Simulation summary

Calculations on Cu3Mg2SbO6 in R-3c with r2SCAN meta-GGA yield a cell volume per atom of 11.8 Å3/atom.
Calculations on Ge1 Hf1 O4 in Cmmm, orthorhombic with DD-r2SCANH with spin-orbit coupling yield a difference between the lowest direct and fundamental band gaps (E_dir − Eg) in DD-r2SCANH of 0.00 eV.
With Boltzmann equation in r2SCAN+rVV10, we obtain for ordered CdGeAs₁.₅P₀.₅ in C2, monoclinic a fraction of the phonon thermal conductivity carried by interband tunneling at 300 K (r2SCAN BTE) of 0.87 %, a ratio of the largest to the smallest principal lattice thermal conductivity at 300 K in r2SCAN with van der Waals interactions of 1.1, a lattice thermal conductivity along the least conductive direction at 300 K (dispersion-corrected r2SCAN) of 6.85 W m-1 K-1, an average frequency-normalised phonon broadening at 300 K from r2SCAN including dispersion interactions of 1.2 % and a κl,avg (300 K, phonon BTE, r2SCAN) of 7.16 W m-1 K-1.
Calculations on the (114) surface of PbTe3 in P4/mmm with r2SCAN+rVV10 yield a γ_surf of 0.37 J/m2.
Calculations on SrO₂ (strontium oxide) in C2/c, monoclinic with r2SCAN+rVV10 yield a rigidity modulus of 24 GPa and a modulus of elasticity in tension of 63 GPa.
Calculations on Ge1 Hf1 S4 in Pnma, orthorhombic with HSEsol yield a cell volume per atom of 27.5 Å3/atom.
With r2SCAN meta-GGA, we obtain for Al10 Li5 N20 Nb3 V2 in P2₁, monoclinic an εs of 11.5.
With r2SCAN meta-GGA, we obtain for ordered Nb₃In₀.₅Al₀.₅ in Pm3̄, cubic a rigidity modulus of 37 GPa and a modulus of elasticity in tension of 104 GPa.
Calculations on K2Sn2O3 in I213 (carriers: holes) with full matrix elements in PBEsol, on HSE06's bands yield a mobility of holes computed using the full matrix elements of 210 cm2/V·s.
With r2SCAN meta-GGA, we obtain for O9 P2 Sb2 Tl2 in P2₁, monoclinic an E_f of -1.81 eV atom⁻¹.
Calculations on the (0001) facet of Ge2 Te3 in R3̄m, rhombohedral with r2SCAN meta-GGA yield a vacuum work function of 4.99 eV.
Calculations on Cr₂Os₃C (chromium osmium carbide) in P6̄m2, hexagonal with a learned potential, on a structure that the potential relaxed and DFT didn't yield a MLIP-relaxed volume (no DFT relaxation) of 11.81 Å3/atom, an energy of formation ΔEf from a machine-learned interatomic potential at the geometry optimized with that potential rather than DFT of 0.038 eV atom⁻¹ and a ΔE_MLIP vs. competing phases (MLIP-relaxed, not DFT-relaxed) of 79 meV per atom.
Calculations on CuMg₂Se₆ (copper magnesium selenide) in P2₁/c, monoclinic with r2SCAN+rVV10 yield a width of the transparency window above the lowest plasmon of 0.00 eV, a spectral bandwidth of optical hyperbolicity of 0.08 eV, a chroma √(a*² + b*²) of 5, a L* value of 60, a CIE a* of -3 and a b* of 4.
With r2SCAN meta-GGA, we obtain for Na1 O6 Re1 Sr1 Ti1 in P4mm, tetragonal a calculated density of 6.24 g/cm3, an E_compound − E_competing phases of 37 meV per atom, an E_coh per atom of 5.84 eV atom⁻¹ and a total density of states (TDOS) at EF of 0.23 per eV per atom.
Calculations on BaMgPt₂O₆ (barium magnesium platinum oxide) in P3̄1m, trigonal (temperature: 300) with HSE06 hybrid DFT yield a largest principal value of the lattice thermal conductivity tensor at 300 K (HSE06, phonon BTE) of 12.49 W m-1 K-1, a Tr(κL)/3 of the isotope-pure crystal at 300 K from the phonon Boltzmann equation with HSE06 of 9.19 W m-1 K-1, a 4-phonon scattering normalised by total scattering for heat-transporting modes at 300 K (phonon Boltzmann equation, HSE06 hybrid DFT) of 7.7 %, a phonon mean-free-path at a normalised accumulated thermal conductivity of 0.5 at 300 K (Peierls–Boltzmann equation, HSE06) of 22.9 nm, a lattice thermal conductivity κa at 300 K (Boltzmann transport, HSE06 hybrid functional) of 12.49 W m-1 K-1 and a BTE-calculated LTC along the b axis at 300 K using HSE06 of 12.49 W m-1 K-1.
Calculations on the (20-21) surface of In2Sn in P-3m1 with r2SCAN+rVV10 (remark: perhaps lowered by a distortion) yield a γ_surf of 0.46 J/m2.
With r2SCAN+rVV10, we obtain for ordered BeSe₀.₂₅S₀.₇₅ in P4̄3m, cubic a bulk modulus K of 94 GPa.
With r2SCAN meta-GGA, we obtain for KNiF₅ (potassium nickel fluoride) in P2₁, monoclinic a κph,a (300 K, r2SCAN BTE) of 0.73 W m-1 K-1, a phonon thermal conductivity along b at 300 K from r²SCAN Boltzmann transport calculations of 1.39 W m-1 K-1, a κph ∥ c (300 K, BTE, r2SCAN) of 0.94 W m-1 K-1, a thermal-conductivity-weighted median phonon mean free path at 300 K from r2SCAN BTE calculations of 7.7 nm, an isotopically pure average lattice thermal conductivity at 300 K (r2SCAN, BTE) of 1.04 W m-1 K-1 and a four-phonon scattering rate of heat-carrying phonons normalized to their total rate at 300 K (Boltzmann equation, r2SCAN functional) of 16.0 %.
With r2SCAN meta-GGA, we obtain for Li2Ta2TeSe3 in P3m1 an E_f of -1.00 eV atom⁻¹.
Calculations on LiVO₃ (lithium vanadium oxide) in P2₁/c, monoclinic with r2SCAN meta-GGA yield an ion-clamped dielectric constant (r²SCAN) of 3.68.
Calculations on H1 Li4 Si2 in C2/m, monoclinic with r2SCAN meta-GGA yield a calculated E_gap of 0.00 eV.
With rev-vdW-DF2, we obtain for YI₂ (yttrium iodide) in I4/mmm, tetragonal a calculated density of 5.77 g/cm3, an E_compound − E_competing phases of 83 meV per atom and a total density of states (TDOS) at EF of 0.41 per eV per atom.
Calculations on K4 O1 S2 Zn1 in P2₁/c, monoclinic with HSE06 hybrid DFT yield a total magnetic moment per atom of 0.00 Bohr magnetons per atom.
Calculations on Zn2SeS in R3m (temperature: 300) with r2SCAN+rVV10 yield a lattice thermal conductivity along the most conductive direction at 300 K (BTE, r2SCAN) of 18.07 W m-1 K-1, an isotopically pure average lattice thermal conductivity at 300 K (r2SCAN, BTE) of 18.75 W m-1 K-1, a four-phonon scattering rate of heat-carrying phonons normalized to their total rate at 300 K (Boltzmann equation, r2SCAN functional) of 14.6 %, a thermal-conductivity-weighted median phonon mean free path at 300 K from r2SCAN BTE calculations of 276.8 nm, a κph,a (300 K, r2SCAN BTE) of 18.07 W m-1 K-1 and a phonon thermal conductivity along b at 300 K from r²SCAN Boltzmann transport calculations of 18.07 W m-1 K-1.
With optB86b-vdW, we obtain for Cl3 N1 O1 Ru1 in Cmcm, orthorhombic a total magnetic moment per atom of 0.00 Bohr magnetons per atom.
With r2SCAN+rVV10, we obtain for the (0001) facet of Bi2 Sb2 Te1 in R3̄m, rhombohedral (remark: perhaps lowered by a distortion) a γ_surf of 0.45 J/m2.
Calculations on InGaVO₄ (indium gallium vanadium oxide) in Imma, orthorhombic with r2SCAN meta-GGA yield a calculated density of 6.17 g/cm3, an E_compound − E_competing phases of 112 meV per atom, an E_coh per atom of 5.06 eV atom⁻¹ and a total density of states (TDOS) at EF of 0.09 per eV per atom.
Calculations on Al1 Ca1 Ga3 N6 Th1 in P1, triclinic with an optimally tuned hybrid (PBE-based, with a spin-orbit correction) yield a calculated optimally tuned hybrid-functional separation between the lowest direct gap and the fundamental gap of 0.25 eV.
With r2SCAN meta-GGA, we obtain for NiTi₂O₅ (nickel titanium oxide) in Cmcm, orthorhombic a bulk modulus K of 187 GPa.
Calculations on MnAlF₆ (manganese aluminum fluoride) in P1̄, triclinic with r2SCAN+U yield a cell volume per atom of 11.5 Å3/atom.
In the lab, Li2BeSiO4 (Pc) shows a density of 2.69 g/cm³ (liberite, from X-ray cell). Calculations on liberite (Li₂BeSiO₄) with r2SCAN meta-GGA yield a calculated density of 2.72 g/cm3, an E_compound − E_competing phases of -36 meV per atom and an E_coh per atom of 5.70 eV atom⁻¹.
With HSE06 hybrid DFT, we obtain for As1 In1 O6 Si1 in P2/m, monoclinic a cell volume per atom of 9.9 Å3/atom.